{"formula": "Hf3N2O3 (110)", "sg": "Cmcm", "xc": "r²SCAN", "surface energy [J/m^2]": 1.21}
{"formula": "Ba2LiScSi2", "sg": "Ibam", "xc": "r²SCAN+rVV10", "net magnetization [Bohr magnetons per atom]": 0.00}
{"formula": "orthorhombic silicon disulfide", "xc": "r²SCAN+rVV10", "smallest splitting between the lowest and next conduction bands near the conduction band minimum [eV]": 0.97, "electron effective mass in the lightest direction [mₑ]": 0.72, "m*e along the heaviest axis [mₑ]": 1.34, "energy separation between the CBM and the opposite-spin conduction band edge [eV]": 0.00, "CB to CB+1 separation ΔE at the CBM k-point [eV]": 1.21, "minimum splitting between the top two valence bands near the VBM [eV]": 0.81}
{"formula": "Ca3In2P4", "sg": "C2/c", "xc": "HSE", "calculated smallest direct band-gap energy Eg,dir [eV]": 1.99, "calculated Eg (with SOC) [eV]": 1.91}
{"formula": "Ba2CeO4", "sg": "I4/mmm", "xc": "r²SCAN", "modulus of elasticity in shear [GPa]": 41, "elastic modulus [GPa]": 108}
{"formula": "As7Cu3LiO32SSr8", "sg": "Pm", "xc": "r²SCAN+U", "formation energy per atom [eV/atom]": -2.19}
{"formula": "RuSi", "sg": "I4/mmm", "case": "(107) surface, slab: large", "xc": "RPBE", "RPBE adsorption energy of H [eV]": -0.61}
{"formula": "GeInSe3", "sg": "P-31m", "xc": "r²SCAN+rVV10", "net magnetization [Bohr magnetons per atom]": 0.00}